| Compound | Symmetry | Theory | Result |
|---|---|---|---|
| C14H15O22S4Sc3 | No. 2 | hybrid DFT (HSE06) | theoretical least direct gap 4.60 eV; theoretical band gap with spin-orbit coupling 4.58 eV |
| Mg2O12Zr5 | No. 2 | hybrid DFT (HSE06) | theoretical least direct gap 5.72 eV; theoretical band gap with spin-orbit coupling 5.70 eV |
| Cl8Fe2Ti | No. 12 | hybrid DFT (HSE06) | theoretical least direct gap 1.79 eV |
| B2BaMgO5 | No. 5 | hybrid DFT (HSE06) | theoretical least direct gap 6.52 eV; theoretical band gap with spin-orbit coupling 6.16 eV |